Q: What does r2SCAN give for orthorhombic Cr3Ni2Rh3 (Immm)?
A: The plasma frequency is 3.69 eV, the rms Fermi velocity is 2.76 ×10⁵ m/s, the resistivity times mean free path is 11.1 ×10⁻¹⁶ Ω m², the lowest plasma frequency is 2.04 eV, the highest plasma frequency is 4.41 eV and the resistivity times mean free path along best axis is 8.00 ×10⁻¹⁶ Ω m².